DFT results

Calculations on the band of the bend of OH bonded to Si (mixed with the Si-O stretch of OH bonded to Si; the higher in wavenumber of 2 such; one mode per cell) at the reacting site after the step In-O-H* + HfCl4 → In-O-HfCl3* + HCl (earlier: InMe3 binds at O-H and loses Me as CH4, then H2O replaces the grafted group's Me with OH, releasing CH4 (twice)) on alpha-cristobalite SiO2 (101) surface carrying 4.9 × 10¹⁴ single silanols/cm² (1.6 nm² cell) with DFT (PBEsol) (remark: not checked against measurements; another conformer than in r2SCAN+rVV10; the product may have lower forms) yield an infrared intensity per cell for polarization perpendicular to the surface of 7.5 km/mol. Calculations on the band of the antisymmetric deformation of GeH3 bonded to Si (mixed with the antisymmetric deformation of GeH3 bonded to Sn; 2 modes per cell) at the reacting site after the step Ge2H6(g) → GeH3* + GeH3* (at the two atoms of one dimer (bare Si and bare Sn)) on otherwise hydrogen-saturated 2×1 silicon (001) surface (2.4 nm² cell) with r2SCAN+rVV10 (remark: not checked against measurements; the product may have lower forms) yield an infrared intensity per cell for polarization perpendicular to the surface of 1.2 km/mol.